Simulation summary

| formula | system | functional | remark | result |
|---|---|---|---|---|
| amorphous In-Ga mixed oxide with a molar In-to-Ga ratio of 1:1 | O atom (bonded to 3 In and 1 Ga; 2.71 Å from the defect) at an O vacancy holding one H (charge -1; as H on metal; the missing O was bonded to 3 In; nearest metals In at 1.7 Å, In at 1.9 Å, In at 2.4 Å, Ga at 3.4 Å and In at 3.4 Å) | HSE06 on r2SCAN geometries | such values missed their lab check; a learned potential made the glass; metals trap two of the electrons, and in HSE06 such forms are almost never as stable as charge +1 | quadrupole coupling C_Q of ¹⁷O -2.54 MHz |
| SiCl(CO)⁺ formation from gaseous SiCl2(CO)⁺ by neutral loss of Cl | - | ωB97M-V//ωB97X-D3(BJ) | not checked against measurements | dissociation energy at 0 K 2.43 eV |
| (101) surface of α-cristobalite SiO2 with a single-silanol density of 4.9 nm⁻² | N atom (in C6H20HfN3O3Sn; bonded to 2 C, Sn and Hf) of the adsorbed product of the step Sn-O-H* + Hf(NMe2)4 → Sn-O-Hf(NMe2)3* + HNMe2 (earlier: SnCl4 binds at O-H and loses Cl as HCl, then H2O replaces the grafted group's Cl with OH, releasing HCl (three times)), surface coverage 0.61 nm⁻² | r2SCAN ΔSCF on r2SCAN+rVV10 geometries | its lab check passed, but had no case like this; the product may have lower forms | core-level N 1s binding energy (from the vacuum level of the adsorbate-free surface, calibrated to one measured line) 404.55 eV |
| V_O–H complex near the a-Al2O3/a-InGaZn4O7 interface | in the amorphous Al2O3, 0.4 Å away from interface 2 | HISS | one site in one model; shallow levels aren't counted; the passivant doesn't stay bonded at the defect; a nearby site is lower; a lower state of another sort isn't counted; includes a wider rearrangement of the stack | stable charge across the gap of amorphous InGaZn4O7 3 e |
| pristine W(110) | reaction Hf(MeCp)2Me(OMe) → Hf(MeCp)2(OMe)* + Me* (Hf(MeCp)2Me(OMe) = methoxo(methyl)bis(methylcyclopentadienyl)hafnium), supercell area of 1.13 nm² | r2SCAN+rVV10 | crowded by its periodic images; the saddle may be that of another motion | Bader charge of the reacting Hf atom at the transition state 1.96 e; Bader charge of the reacting C atom at the transition state -0.51 e |
| N_O in the Ti3AlC(001)/a-HfO2/Ti3AlC(001) stack | d = 1.6 Å from the electrode's outermost plane, interface 1, 1 Al + 2 Hf coordination, 7.2×10¹³ cm^-2 | DFT-r2SCAN | one site in one model; the oxide holds a little charge at the Fermi level; only its sign was checked against measurements | shift of the electron barrier (positive if the effective work function rises) 0.09 eV |
| POF3 on Ir(111) | - | RPBE//rev-vdW-DF2 | the same calculation in rev-vdW-DF2 missed its lab check | adsorption energy (negative if bound) 0.57 eV; formation energy (against H2O(g), PH3(g), HF(g) and H2(g)) -0.65 eV |
| amorphous Si2N2O network | one Ar atom, in the bottleneck ring (5 Si, 4 N, 1 O) of one supercell, centered 2.05 Å from the nearest atom of the undistorted network, nearest contact 2.43 Å (Ar–Si) | transition-state theory on r2SCAN+rVV10 | not checked against measurements; a learned potential made the glass; uncertain by an order of magnitude or more; a real film may be far more permeable | log10 of the permeability in mol/(m s Pa) (that cell's, dilute gas, 25 °C) -96.7; log10 of the permeability in mol/(m s Pa) (that cell's, dilute gas, 200 °C) -66.3; log10 of the permeability in mol/(m s Pa) (that cell's, dilute gas, 400 °C) -51.0; log10 of the permeability in mol/(m s Pa) (that cell's, dilute gas, 900 °C) -35.4 |